{"formula": "Cr1 F6 In1 Sb1", "sg": "P1, No. 1", "xc": "r²SCAN + spin-orbit coupling", "orbital moments (spins along [1 0.11 0.72], Cr) [μB]": -0.032, "orbital moments (spins along [−0.04 1 0.24], Cr) [μB]": -0.010}
{"formula": "Cr2 H9 Na3", "sg": "P-3m1, No. 164", "xc": "r²SCAN + spin-orbit coupling", "orbital moments (spins along c, Cr) [μB]": -0.012, "orbital moments (spins along a, Cr) [μB]": -0.012}
{"formula": "Al1 Cu1 Mn1", "sg": "P4/nmm, No. 129", "xc": "r²SCAN + spin-orbit coupling", "orbital moments (spins along c, Mn) [μB]": 0.016, "orbital moments (spins along a, Mn) [μB]": 0.011}
{"formula": "Mg2Fe3P", "sg": "R-3m", "xc": "r²SCAN + spin-orbit coupling", "orbital moments (spins along c, Fe) [μB]": 0.055, "orbital moments (spins along a, Fe) [μB]": 0.055}
{"formula": "ThCo2Ge2", "sg": "I4/mmm", "xc": "r²SCAN + spin-orbit coupling", "orbital moments (spins along c, Th) [μB]": -0.011, "orbital moments (spins along a, Th) [μB]": -0.021}
{"formula": "C1 Ge2 Mn2 Sc2", "sg": "C2/m, No. 12", "xc": "r²SCAN + spin-orbit coupling", "orbital moments (spins along b, Mn) [μB]": 0.008, "orbital moments (spins along [0.23 0 1], Mn) [μB]": 0.006}
{"formula": "Co1 Sc1 Zr2", "sg": "P4mm, No. 99", "xc": "r²SCAN + spin-orbit coupling", "orbital moments (spins along a, Sc) [μB]": -0.006}
{"formula": "CrCo2GaC", "sg": "P4/mmm", "xc": "r²SCAN + spin-orbit coupling", "orbital moments (spins along c, Cr) [μB]": 0.003, "orbital moments (spins along c, Co) [μB]": 0.026, "orbital moments (spins along a, Cr) [μB]": 0.016}
{"formula": "Ag2Mn2InS6", "sg": "C2/m", "xc": "r²SCAN + spin-orbit coupling", "orbital moments (spins along [1 0 −0.36], Ag) [μB]": 0.009}
{"formula": "gadolinium oxytelluride (Gd2O2Te)", "sg": "I4/mmm, No. 139", "xc": "r²SCAN + spin-orbit coupling", "orbital moments (spins along [1 −1 0], Gd) [μB]": 0.016, "orbital moments (spins along c, Gd) [μB]": 0.019}
{"formula": "Fe1 Ga1 Pt1 Rh1", "sg": "I-4m2, No. 119", "xc": "r²SCAN + spin-orbit coupling", "orbital moments (spins along c, Fe) [μB]": 0.064, "orbital moments (spins along c, Rh) [μB]": 0.012, "orbital moments (spins along c, Pt) [μB]": 0.073, "orbital moments (spins along c, Ga) [μB]": -0.003, "orbital moments (spins along a, Fe) [μB]": 0.057, "orbital moments (spins along a, Rh) [μB]": 0.028}
{"formula": "Bi1 Cr1 O8 P2", "sg": "P-3m1, No. 164", "xc": "r²SCAN + spin-orbit coupling", "orbital moments (spins along [−0.04 −0.08 1], Cr) [μB]": -0.027}
{"formula": "Cr2MnFeN", "sg": "P4/mmm", "xc": "r²SCAN + spin-orbit coupling", "orbital moments (spins along c, Cr) [μB]": 0.003, "orbital moments (spins along c, Mn) [μB]": 0.014, "orbital moments (spins along c, Fe) [μB]": 0.044, "orbital moments (spins along a, Cr) [μB]": -0.005, "orbital moments (spins along a, Mn) [μB]": 0.010, "orbital moments (spins along a, Fe) [μB]": 0.027}
{"formula": "gadolinium chromate(V) (GdCrO4)", "sg": "I4122, No. 98", "xc": "r²SCAN + spin-orbit coupling", "orbital moments (spins along c, Gd) [μB]": 0.012, "orbital moments (spins along a, Gd) [μB]": 0.012}
{"formula": "Fe1 Hf1 Mn1 Ti1", "sg": "P4mm, No. 99", "xc": "r²SCAN + spin-orbit coupling", "orbital moments (spins along a, Fe) [μB]": 0.045}
{"formula": "Mg1 Mn3 P4 Rh3", "sg": "P-6m2, No. 187", "xc": "r²SCAN + spin-orbit coupling", "orbital moments (spins along c, Mn) [μB]": 0.017, "orbital moments (spins along a, Mn) [μB]": 0.008}
{"formula": "Pd3 Pt2 Rh2", "sg": "C2/m, No. 12", "xc": "r²SCAN + spin-orbit coupling", "orbital moments (spins along b, Rh) [μB]": 0.081, "orbital moments (spins along b, Pt) [μB]": 0.128, "orbital moments (spins along [1 0 0.86], Rh) [μB]": 0.061, "orbital moments (spins along [1 0 0.86], Pt) [μB]": 0.146}
{"formula": "Al6 Fe1 Ga2", "sg": "P-62m, No. 189", "xc": "r²SCAN + spin-orbit coupling", "orbital moments (spins along c, Fe) [μB]": 0.015, "orbital moments (spins along [210], Fe) [μB]": 0.020}
{"formula": "Cr3 Li3 O8 Si1", "sg": "R-3m, No. 166", "xc": "r²SCAN + spin-orbit coupling", "orbital moments (spins along [−0.07 −0.13 1], Cr) [μB]": -0.023, "orbital moments (spins along [0.50 1 0.02], Cr) [μB]": -0.020}
{"formula": "CaTi2IrO8", "sg": "Cmmm", "xc": "r²SCAN + spin-orbit coupling", "orbital moments (spins along c, Ir) [μB]": -0.035, "orbital moments (spins along b, Ir) [μB]": -0.017}
{"formula": "Ca1 O6 Ru1 V1", "sg": "P-31c, No. 163", "xc": "r²SCAN + spin-orbit coupling", "orbital moments (spins along [0.03 0 1], Ru) [μB]": -0.016, "orbital moments (spins along [0.03 0 1], V) [μB]": -0.001, "orbital moments (spins along [0.03 0 1], O) [μB]": 0.004, "orbital moments (spins along [1 0 −0.01], Ru) [μB]": -0.013}
{"formula": "Al5 Co2 Y3", "sg": "P4/mbm, No. 127", "xc": "r²SCAN + spin-orbit coupling", "orbital moments (spins along c, Co) [μB]": 0.045, "orbital moments (spins along a, Co) [μB]": 0.039}
{"formula": "Mn1 Na1 P1", "sg": "P4/nmm, No. 129", "xc": "r²SCAN + spin-orbit coupling", "orbital moments (spins along c, Mn) [μB]": 0.007, "orbital moments (spins along a, Mn) [μB]": 0.007}
{"formula": "Al3 Fe1 Sc2", "sg": "R-3m, No. 166", "xc": "r²SCAN + spin-orbit coupling", "orbital moments (spins along c, Sc) [μB]": 0.001, "orbital moments (spins along c, Fe) [μB]": 0.065, "orbital moments (spins along a, Sc) [μB]": -0.002, "orbital moments (spins along a, Fe) [μB]": 0.062}